{"formula": "TiPdZn₆", "sg": "P4/mmm, No. 123", "xc": "r²SCAN", "abs. cross section per particle volume (small sphere in water, 400–700 nm) [μm²/μm³]": 14, "abs. cross section per particle volume (small sphere in water, 700–1350 nm) [μm²/μm³]": 5.0}
{"formula": "BaMg₆Ga₄", "sg": "P6̄m2, No. 187", "xc": "r²SCAN", "abs. cross section per particle volume (small sphere in water, 400–700 nm) [μm²/μm³]": 9.7, "abs. cross section per particle volume (small sphere in water, 700–1350 nm) [μm²/μm³]": 4.0}
{"formula": "Sc₅Al₃C₄", "sg": "P4/mbm, No. 127", "xc": "r²SCAN", "abs. cross section per particle volume (small sphere in water, 400–700 nm) [μm²/μm³]": 14, "abs. cross section per particle volume (small sphere in water, 700–1350 nm) [μm²/μm³]": 4.8}
{"formula": "CaYPt2", "sg": "P4/mmm", "xc": "r²SCAN", "abs. cross section per particle volume (small sphere in water, 400–700 nm) [μm²/μm³]": 30, "abs. cross section per particle volume (small sphere in water, 700–1350 nm) [μm²/μm³]": 6.1}
{"formula": "YRu₂IrB", "sg": "P4/mmm, No. 123", "xc": "r²SCAN", "abs. cross section per particle volume (small sphere in water, 400–700 nm) [μm²/μm³]": 8.7, "abs. cross section per particle volume (small sphere in water, 700–1350 nm) [μm²/μm³]": 7.1}
{"formula": "MgIn₄Bi", "sg": "Cmcm, No. 63", "xc": "r²SCAN", "abs. cross section per particle volume (small sphere in water, 400–700 nm) [μm²/μm³]": 6.2, "abs. cross section per particle volume (small sphere in water, 700–1350 nm) [μm²/μm³]": 1.6}
{"formula": "CaLa₂PdPt₂Sn₃", "sg": "Amm2, No. 38", "xc": "r²SCAN", "abs. cross section per particle volume (small sphere in water, 400–700 nm) [μm²/μm³]": 16, "abs. cross section per particle volume (small sphere in water, 700–1350 nm) [μm²/μm³]": 4.2}
{"formula": "CaLaBi", "sg": "I4/mmm, No. 139", "xc": "r2SCAN+rVV10", "abs. cross section per particle volume (small sphere in water, 400–700 nm) [μm²/μm³]": 12, "abs. cross section per particle volume (small sphere in water, 700–1350 nm) [μm²/μm³]": 9.5}
{"formula": "Nb4FeP", "sg": "P4/mcc", "xc": "r²SCAN", "abs. cross section per particle volume (small sphere in water, 400–700 nm) [μm²/μm³]": 10, "abs. cross section per particle volume (small sphere in water, 700–1350 nm) [μm²/μm³]": 3.5}
{"formula": "CaAuZnSi₂", "sg": "I4̄m2, No. 119", "xc": "r²SCAN", "abs. cross section per particle volume (small sphere in water, 400–700 nm) [μm²/μm³]": 11, "abs. cross section per particle volume (small sphere in water, 700–1350 nm) [μm²/μm³]": 8.2}
{"formula": "NaPd₄P₂", "sg": "Cmmm, No. 65", "xc": "r²SCAN", "abs. cross section per particle volume (small sphere in water, 400–700 nm) [μm²/μm³]": 21, "abs. cross section per particle volume (small sphere in water, 700–1350 nm) [μm²/μm³]": 5.2}
{"formula": "LaCrGe₃", "sg": "P6₃/mmc, No. 194", "xc": "r²SCAN", "abs. cross section per particle volume (small sphere in water, 400–700 nm) [μm²/μm³]": 10, "abs. cross section per particle volume (small sphere in water, 700–1350 nm) [μm²/μm³]": 3.4}